{"formula": "monoclinic Y₆P₅As (0 1 0) surface", "sg": "C2/m, monoclinic", "case": "11.9 Å thick film", "xc": "DFT-PBEsol", "specific surface energy [J/m^2]": 1.6}
{"formula": "trigonal CoNi₂Ga₆", "sg": "P-3m1, trigonal", "xc": "DFT-r2SCAN", "formation enthalpy [eV atom⁻¹]": -0.2}
{"formula": "trigonal ScAgGa", "sg": "P31m, trigonal", "case": "neutral Sc antisite on the Ga site, simulation box of 27 atoms", "xc": "DFT-HSE06", "DOS near EF (about ±0.4 eV) [states/eV per atom]": 0.355}
{"formula": "orthorhombic CoPtSn₈", "sg": "C222, orthorhombic", "xc": "DFT-r2SCAN", "average distance from Co to its 8 nearest neighbors [Å]": 2.686}